DFT results

## low-density a-InGaZnO4 (ρ = 5.24 g/cm³), Zn atom (bonded to 5 O at 1.91 to 2.21 Å), melt-quench model no. 1, without defects
HSE06 on r2SCAN geometries results
remark: such values missed their lab check; a learned potential made the glass
quadrupole coupling C_Q of ⁶⁷Zn: -28.5 MHz